La2PdGa (P4/mmm), (110) surface, 10.3 Å film
functional: DFT-PBEsol
vacuum work function: 2.7 eV

(11-20)-oriented intermetallic Mg7In2 surface (P-31m), 8.3 Å film
functional: DFT-HSE06
remark: doubtful: the cells may differ in a second way, such as a distortion that only some of them made, so their differences needn't come from the stated change
vacuum work function: 3.6 eV